Relaxed structures from a DFT study of a free-standing 1.21 nm thick (010) film of PdSi (Pnma); 7 atomic layers

They can include metastable forms, forms that only their symmetry keeps from distorting, and reference structures, such as a clean host or a free molecule. Many lattices were held, and may come from another functional.

A film (14 Pd and 14 Si atoms), relaxed in PBEsol:
28
Lattice="5.5894 0 0 0 6.1375 0 0 0 25.3" pbc="T T F"
Si 3.784 0.327 7.67
Si 0.989 2.742 7.67
Pd 2.845 4.239 7.758
Pd 0.051 4.967 7.758
Si 4.58 3.486 9.234
Si 1.785 5.72 9.234
Pd 5.562 1.182 9.291
Pd 2.767 1.887 9.291
Si 3.783 0.423 10.949
Si 0.988 2.646 10.949
Pd 2.824 4.242 10.975
Pd 0.03 4.965 10.975
Pd 5.549 1.185 12.65
Pd 2.754 1.884 12.65
Si 4.59 3.504 12.65
Si 1.795 5.702 12.65
Pd 2.824 4.242 14.325
Pd 0.03 4.965 14.325
Si 3.783 0.423 14.351
Si 0.988 2.646 14.351
Pd 5.562 1.182 16.009
Pd 2.767 1.887 16.009
Si 4.58 3.486 16.066
Si 1.785 5.72 16.066
Pd 2.845 4.239 17.542
Pd 0.051 4.967 17.542
Si 3.784 0.327 17.63
Si 0.989 2.742 17.63

A film (14 Pd and 14 Si atoms), relaxed in r2SCAN:
28
Lattice="5.5894 0 0 0 6.1375 0 0 0 25.3" pbc="T T F"
Si 3.776 0.33 7.601
Si 0.981 2.739 7.601
Pd 2.843 4.233 7.689
Pd 0.048 4.973 7.689
Pd 5.573 1.192 9.246
Pd 2.778 1.877 9.246
Si 4.588 3.492 9.179
Si 1.793 5.714 9.179
Si 3.776 0.426 10.932
Si 0.981 2.642 10.932
Pd 2.813 4.25 10.951
Pd 0.019 4.956 10.951
Pd 5.558 1.187 12.65
Pd 2.763 1.882 12.65
Si 4.597 3.507 12.65
Si 1.802 5.699 12.65
Pd 2.813 4.25 14.349
Pd 0.019 4.956 14.349
Si 3.776 0.426 14.368
Si 0.981 2.642 14.368
Pd 5.573 1.192 16.054
Pd 2.778 1.877 16.054
Si 4.588 3.492 16.121
Si 1.793 5.714 16.121
Pd 2.843 4.233 17.611
Pd 0.048 4.973 17.611
Si 3.776 0.33 17.699
Si 0.981 2.739 17.699
